According to Stillinger-Weber (force field), Cd$_3$Hg$_3$S$_2$Te$_4$ (Pm, monoclinic) has an arithmetic mean of the Voigt and Reuss shear moduli of 19.89 GPa, a Young's modulus (Voigt–Reuss–Hill average) of 52.43 GPa, a Voigt-Reuss-Hill Poisson ratio ν$_{VRH}$ of 0.318, a longitudinal wave speed c$_L$ in a polycrystal of 3.302 km s⁻¹, a v$_t$ (polycrystal) of 1.705 km s⁻¹ and a Debye temperature (elastic) of 181.7 K.
At the PET-MAD-S 1.6 (machine-learned potential) level, Ga$_2$AlAsSe$_3$ (Cm, monoclinic) shows an arithmetic mean of the Voigt and Reuss shear moduli of 26.87 GPa, a Young's modulus (Voigt–Reuss–Hill average) of 66.26 GPa, a Voigt-Reuss-Hill Poisson ratio ν$_{VRH}$ of 0.233, a longitudinal wave speed c$_L$ in a polycrystal of 4.094 km s⁻¹, a v$_t$ (polycrystal) of 2.416 km s⁻¹ and a Debye temperature (elastic) of 273.9 K.
According to DFT (PBEsol), C$_6$H$_{28}$N$_6$S$_6$Pb$_2$ (P$\bar{1}$, triclinic) has an arithmetic mean of the Voigt and Reuss shear moduli of 5.63 GPa, a Young's modulus (Voigt–Reuss–Hill average) of 14.71 GPa, a Voigt-Reuss-Hill Poisson ratio ν$_{VRH}$ of 0.307, a longitudinal wave speed c$_L$ in a polycrystal of 2.873 km s⁻¹ and a v$_t$ (polycrystal) of 1.516 km s⁻¹.
At the HSE06 hybrid DFT level, TiNb$_2$Pt$_4$Al (R$\bar{3}$m, rhombohedral) (remark: doubtful: the cell is unstable against strain in DFT) shows an arithmetic mean of the Voigt and Reuss shear moduli of 38.68 GPa, a Young's modulus (Voigt–Reuss–Hill average) of 109.2 GPa, a c$_{11}$ of 334.1 GPa, a c$_{12}$ of 205.3 GPa, a c$_{13}$ of 122.2 GPa and a c$_{33}$ of 301.6 GPa.
At the PET-OMAD-S (machine-learned potential) level, Ga$_5$AlP$_4$Sb$_2$ (P3m1, trigonal) shows an arithmetic mean of the Voigt and Reuss shear moduli of 31.70 GPa, a Young's modulus (Voigt–Reuss–Hill average) of 81.86 GPa, a c$_{11}$ of 107.6 GPa, a c$_{12}$ of 47.96 GPa, a c$_{13}$ of 35.60 GPa and a c$_{33}$ of 135.8 GPa.
At the SevenNet-0 (machine-learned potential) level, Hf$_3$Co$_2$Li$_3$ (P$\bar{6}$2m, hexagonal) (remark: doubtful: it relaxed to a cell whose proportions differ from the given one's by over 8%) shows an arithmetic mean of the Voigt and Reuss shear moduli of 17.65 GPa, a Young's modulus (Voigt–Reuss–Hill average) of 49.47 GPa, a c$_{11}$ of 95.84 GPa, a c$_{12}$ of 63.49 GPa, a c$_{13}$ of 87.21 GPa and a c$_{33}$ of 132.9 GPa.
According to MACE-MPA-0+D3(BJ) (machine-learned potential), Cd$_3$Zn$_2$Se$_2$Te$_3$ (R3m, rhombohedral) has an arithmetic mean of the Voigt and Reuss shear moduli of 14.57 GPa, a Young's modulus (Voigt–Reuss–Hill average) of 39.55 GPa, a c$_{11}$ of 70.13 GPa, a c$_{12}$ of 35.61 GPa, a c$_{13}$ of 30.90 GPa and a c$_{33}$ of 81.39 GPa.
At the PET-OMat-S (machine-learned potential) level, Ru$_3$Ni$_2$Cu (P4mm, tetragonal) shows an arithmetic mean of the Voigt and Reuss shear moduli of 105.4 GPa, a Young's modulus (Voigt–Reuss–Hill average) of 272.4 GPa, a c$_{11}$ of 368.7 GPa, a c$_{12}$ of 126.0 GPa, a c$_{13}$ of 178.8 GPa and a c$_{33}$ of 265.1 GPa.
At the MACE-MPA-0 (machine-learned potential) level, Pt$_2$ZnSi (P2$_1$/m, monoclinic) shows an arithmetic mean of the Voigt and Reuss shear moduli of 43.92 GPa, a Young's modulus (Voigt–Reuss–Hill average) of 116.6 GPa, a Voigt-Reuss-Hill Poisson ratio ν$_{VRH}$ of 0.327, a longitudinal wave speed c$_L$ in a polycrystal of 3.679 km s⁻¹, a v$_t$ (polycrystal) of 1.866 km s⁻¹ and a Debye temperature (elastic) of 247.5 K.
According to MACE-MPA-0 (machine-learned potential), Ru3CuAl2 (P3m1) has an arithmetic mean of the Voigt and Reuss shear moduli of 83.32 GPa, a Young's modulus (Voigt–Reuss–Hill average) of 217.1 GPa, a c$_{11}$ of 316.4 GPa, a c$_{12}$ of 123.1 GPa, a c$_{13}$ of 109.5 GPa and a c$_{33}$ of 336.4 GPa.
At the DFT (PBEsol) level, Sn$_4$CGe$_3$ (P3m1, trigonal) shows an arithmetic mean of the Voigt and Reuss shear moduli of 27.34 GPa, a Young's modulus (Voigt–Reuss–Hill average) of 71.02 GPa, a c$_{11}$ of 89.72 GPa, a c$_{12}$ of 40.43 GPa, a c$_{13}$ of 36.24 GPa and a c$_{33}$ of 130.4 GPa.
At the SevenNet-0+D3(BJ) (machine-learned potential) level, In$_2$SnI$_6$ (R3, rhombohedral) shows an arithmetic mean of the Voigt and Reuss shear moduli of 4.88 GPa, a Young's modulus (Voigt–Reuss–Hill average) of 13.24 GPa, a c$_{11}$ of 24.52 GPa, a c$_{12}$ of 11.68 GPa, a c$_{13}$ of 11.41 GPa and a c$_{33}$ of 20.83 GPa.